Calculated properties

r2SCAN+rVV10 run on uncovered (111) face of platinum, C atom (in CO; bonded to O, and to Pt of the surface) of reacted Mo(CO)6 (split into C5MoO5 (on Pt) and CO (on Pt)), 0.94 nm⁻² coverage (remark: other products may be lower) finished: bond length C-O = 1.14 Å, bond length C-Pt (to the surface) = 1.84 Å, height above the adsorbate-free surface's top heavy atom = 2.0 Å